Simulation summary

Q: What does SG4 give for a neutral vacant molybdenum site (Va_Mo) (next to 6 Mo and 6 Pt) in Mo₅Pt₄ intermetallic in I4/mmm, #139 (27-atom supercell, Mo-rich conditions) (remark: doubtful: it includes the strain energy of another functional's geometry)?
A: The E_form is 2.80 eV.

Task: estimate the GGA-PBEsol result for a boron atom occupying a nitrogen lattice site (B_N) in Ta₂CN in Cmc2₁, #36 (substitution level 1/8).
Answer: energy of substitution 3.67 eV

Task: estimate the optB88-vdW result for Ir₄ZnSn₇ intermetallic in Fd3̄m, #227 (distant dopant pair) (remark: doubtful: it includes the strain energy of another functional's geometry).
Answer: pair interaction energy E_int (negative values indicate attraction) 0.045 eV

Task: estimate the MGGAC result for a rhodium atom occupying a copper lattice site (Rh_Cu) in B2 CuPd in Pm3̄m, #221 (substitution level 1/16) (remark: doubtful: the average over energy may be far from the value at the Fermi level itself, and can even change the other way).
Answer: mean density of states in a window of roughly ±0.4 eV centred on EF 0.825 states/eV per atom